Computed values

HSE03 predicts that the point defect Al_Ga in trigonal YScCu2Ga2 in P-3m1 (1 out of 12) has a near-Fermi-level density of states (DOS, window half-width ≈ 0.4 eV) of 0.418 states/eV per atom.
vdW-DF-cx gives Pd6AgGa2 in Fmmm a near-Fermi-level density of states (DOS, window half-width ≈ 0.4 eV) of 0.367 states/eV per atom.
rVV10 gives the point defect V_Te[0] (next to 3 Sb) in monoclinic ScSbSeTe2 in C2/m (30-atom host supercell) (remark: doubtful: it relaxed to a cell whose proportions differ from the given one's by over 8%) a near-Fermi-level density of states (DOS, window half-width ≈ 0.4 eV) of 0.247 states/eV per atom.
PBEsol gives the point defect Sn_Si (site 2 of 3) in tetragonal Y2RuIr3Si4 in P-4m2 (1 out of 16) a near-Fermi-level density of states (DOS, window half-width ≈ 0.4 eV) of 0.497 states/eV per atom.
HSE06 gives Ga substituting for S (site 2 of 3) in V5S8 in C2/m (1 in 16) a near-Fermi-level density of states (DOS, window half-width ≈ 0.4 eV) of 0.018 states/eV per atom, a net spin magnetisation per cell of 21 μ_B and a largest atomic spin magnetic moment of 2.344 μ_B.
HSE06 gives the point defect Ca_i[0] in tetragonal Ca2Ag5Zn2 in P4/mmm (36-atom host supercell) a near-Fermi-level density of states (DOS, window half-width ≈ 0.4 eV) of 0.334 states/eV per atom.
HSEsol gives trigonal Pt3TeS3Se2 in P3m1 a near-Fermi-level density of states (DOS, window half-width ≈ 0.4 eV) of 0.116 states/eV per atom.
r2SCAN+SOC gives tetragonal La2Pd5Zn2 in P4/mmm a near-Fermi-level density of states (DOS, window half-width ≈ 0.4 eV) of 0.422 states/eV per atom.